We ran transition-state theory on rev-vdW-DF2//r2SCAN+rVV10 (no better than guessing on published processes) on the initial uptake of HfCl4 after the inhibitor butylphosphonic acid (100 Pa; a layer with a one-molecule gap in each cell wherever it stays) on TiN(111) with a monolayer of O occupying the next N sites and an H:O ratio of 1:3 in that layer, versus amorphous SiO2 with 4.1 OH per nm² (precursor partial pressure 10 Pa) (remark: this method missed its lab check on sticking probabilities; first steps on ideal surfaces, not a film's selectivity; one patch of a glass that a learned potential made; the slab has a lower form; this approach missed its lab check on selectivity; uptake on SiO2 may be too high; uptake on oxidised TiN is rough) and found that its log10 of the uptake rate ratio, surface-oxidized TiN versus SiO2, 150 °C is 0.0, its log10 of the uptake rate ratio, surface-oxidized TiN versus SiO2, 250 °C is 0.0 and its log10 of the uptake rate ratio, surface-oxidized TiN versus SiO2, 350 °C is 0.0.